Simulation summary

We ran SevenNet-l3i5 (machine-learned potential) on a neutral nitrogen-site vacancy (V_N) (site 2 of 2) in Ga2Hf8C3N3 (space group P-3m1) (relative to the pure elements, supercell of 48 atoms) and found that its formation energy is 3.47 eV.

We ran hybrid DFT (HSE06) on a neutral S vacancy in Ag2CdGeS4 (space group I-42m) (32-atom cell, from the pure elements) (remark: doubtful: it includes the strain energy of another functional's geometry) and found that its formation energy is 1.99 eV.

When a neutral antimony-site vacancy (V_Sb) (8-fold site) in Mg4KSb3 (space group P4/mmm) (relative to the pure elements, supercell of 32 atoms) is calculated with optB86b-vdW (remark: doubtful: it includes the strain energy of another functional's geometry), the formation energy is 2.88 eV.

We ran DFT (LDA) on a neutral Si interstitial in CoNi3Si8 (space group Cmmm) (24-atom cell, from the pure elements) (remark: doubtful: it includes the strain energy of another functional's geometry) and found that its formation energy is 4.20 eV.

We ran DFT (r2SCAN) on a neutral As-on-P antisite (next to 4 Al) in GaAl3P2As2 (space group P3m1) (32-atom cell, from the pure elements) and found that its formation energy is 0.23 eV.

When a neutral Cu interstitial in Si4C (space group Imm2) (30-atom cell, C-rich) is calculated with OFR2 (remark: doubtful: it includes the strain energy of another functional's geometry), the formation energy is 1.72 eV.

We ran DFT (r2SCAN) on a neutral Zn-on-Cd antisite (site 1 of 3) in MgCd3Zn2Se6 (space group P3m1) (48-atom cell, from the pure elements) and found that its formation energy is -0.16 eV.

We ran optB86b-vdW on a neutral Mo-on-Cu antisite (next to 4 Cu, 4 Mo and 4 Pt) in Mo3Pt2Cu3 (space group P-4m2) (32-atom cell, from the pure elements) (remark: doubtful: it includes the strain energy of another functional's geometry) and found that its formation energy is -0.24 eV.

When a neutral calcium-site vacancy (V_Ca) in CaP2N4 (space group Cc) (relative to the pure elements, supercell of 28 atoms) is calculated with r2SCAN+D3(BJ) (remark: doubtful: it includes the strain energy of another functional's geometry), the formation energy is 8.19 eV.

We ran hybrid DFT (HSE06) on a neutral chlorine interstitial (Cl_i) in CoSc7Cl12 (space group R-3) (relative to the pure elements, supercell of 40 atoms) (remark: doubtful: it includes the strain energy of another functional's geometry) and found that its formation energy is -1.04 eV.

We ran hybrid DFT (HSE06) on a neutral gallium-site vacancy (V_Ga) (3-fold site) in Al4Ga2N3P3 (space group Cm) (relative to the pure elements, supercell of 24 atoms) (remark: doubtful: it includes the strain energy of another functional's geometry) and found that its formation energy is 5.34 eV.

We ran r2SCAN+D3(BJ) on a neutral oxygen-site vacancy (V_O) (site 3 of 4) in O2I (space group P21/c) (24-atom supercell, O-rich conditions) and found that its formation energy is 1.03 eV.

When a neutral Te vacancy (next to 1 Cr, 1 Sn and 2 V) in V3CrSnTe8 (space group R3m) (26-atom cell, from the pure elements) is calculated with DFT (r2SCAN), the formation energy is 1.51 eV.

When a neutral Y-on-Ca antisite (next to 3 Ca, 12 Ni and 1 Y) in Ca3YNi8 (space group Cm) (36-atom cell, from the pure elements) is calculated with r2SCAN+rVV10, the formation energy is -0.82 eV.

When a neutral rhodium-site vacancy (V_Rh) (5-fold site) in Al2Rh2Ca (space group P4/nmm) (relative to the pure elements, supercell of 30 atoms) is calculated with DFT-PBEsol, the formation energy is 1.93 eV.

We ran TM on a neutral uranium-site vacancy (V_U) in AuCu3-type Pb3U (32-atom supercell, U-rich conditions) (remark: not the ground state; doubtful: it includes the strain energy of another functional's geometry) and found that its formation energy is -0.25 eV.

When neutral interstitial hydrogen (H_i) in Ca3N (space group P63/mcm) (24-atom supercell, Ca-rich conditions) is calculated with r2SCAN+D3(BJ)-ATM (remark: doubtful: it includes the strain energy of another functional's geometry), the formation energy is -0.75 eV.

When a neutral Cu interstitial in Mg2TiSiN4 (space group Pmn21) (32-atom cell, from the pure elements) is calculated with hybrid DFT (HSE06) (remark: doubtful: it includes the strain energy of another functional's geometry), the formation energy is 4.98 eV.

We ran DFT-PBEsol on a neutral oxygen-site vacancy (V_O) in Cu2Sc6O (space group P21/c) (relative to the pure elements, supercell of 36 atoms) and found that its formation energy is 6.52 eV.

When a neutral tellurium interstitial (Te_i) in Zn5SSe3Te (space group Cm) (relative to the pure elements, supercell of 30 atoms) is calculated with hybrid DFT (HSE06) (remark: doubtful: it includes the strain energy of another functional's geometry), the formation energy is 3.04 eV.

We ran AM05 on a neutral magnesium antisite on the indium site (Mg_In) in In2Mg (space group I4/mmm) (27-atom supercell, Mg-rich conditions) (remark: doubtful: it includes the strain energy of another functional's geometry) and found that its formation energy is -0.26 eV.

When a neutral gold-site vacancy (V_Au) in Sn3AuPd4Ba2 (space group P-4m2) (relative to the pure elements, supercell of 40 atoms) is calculated with DFT-PBEsol (remark: doubtful: it relaxed to a cell whose proportions differ from the given one's by over 8%), the formation energy is 1.14 eV.

When a neutral yttrium antisite on the gold site (Y_Au) in Zn5AuY2 (space group P21/m) (relative to the pure elements, supercell of 32 atoms) is calculated with r2SCAN+SOC (remark: doubtful: it includes the strain energy of another functional's geometry), the formation energy is 2.88 eV.

We ran DFT-PBEsol on a neutral In vacancy in Co2Ni2InSb (space group P-6m2) (36-atom cell, from the pure elements) (remark: not the ground state) and found that its formation energy is -0.01 eV.